First-principles data

Mg2TlAlBr8 [Cmmm]; PBE+D4 (remark: doubtful: it includes the strain energy of another functional's geometry); formation enthalpy: -1.31 eV atom⁻¹
NaLiTa2O4 [P-3m1], +1.6% biaxial strain in the (0001) plane, other dimensions held; DFT (PBE); average nearest-neighbor distance ⟨dNN⟩: 2.195 Å; shortest Ta–neighbor distance in the first coordination shell: 2.172 Å; maximum distance from Ta to its first-shell neighbors: 2.176 Å